Simulation summary

| compound | space group | case | theory | net p spin on the atom (in its PAW sphere) [electrons] |
|---|---|---|---|---|
| ZnGaInO$_{4}$ | P2/m, #10 | substitutional technetium impurity at the gallium site, Ga and Zn ordered in rows, charge +2, spin 1, about Cs symmetry, nucleus: O with 1 Tc at 1.83 Å, 1 Ga at 2.01 Å and 1 Zn at 2.11 Å, 1.83 Å from the atom with the most spin, mean of 2 alike | hybrid DFT (HSE06) | 0.064 |
| β-Si$_{3}$N$_{4}$ | P6$_{3}$/m, #176 | substitutional carbon impurity at the nitrogen site paired with a substitutional carbon impurity at the silicon site, charge +2, spin 1/2, on the N site with 3 Si at a mean 1.73 Å, about Cs symmetry, nucleus: N with 1 C at 1.44 Å and 2 Si at 1.74 Å, 1.44 Å from the atom with the most spin | hybrid DFT (HSE06) | 0.010 |